Computed values

crystal & symmetry & functional & resistivity × MFP, worst axis [×10⁻¹⁶ Ω m²] \\
\hline
tetragonal GaGe$_3$Pd$_4$Y$_2$ & No. 115 & r2SCAN meta-GGA & 20.1 \\
GaTi8N4 & I4/m & r2SCAN meta-GGA & 33.3 \\
orthorhombic Mo$_2$Ru$_5$W & No. 42 & r2SCAN meta-GGA & 12.2 \\
Y4Ga2N & I4/mmm & r2SCAN meta-GGA & 44.7 \\